DFT results

* K3Ac3NpS8 (space group R-3m, no. 166): r²SCAN+rVV10 conduction-band effective mass parallel to the ab plane 3.8 mₑ
* C2S2Cl4 (space group P21/c, no. 14): r²SCAN+rVV10 me* (⊥ bc) 3.5 mₑ, c-axis electron effective mass 4.0 mₑ, me*[010] 5.2 mₑ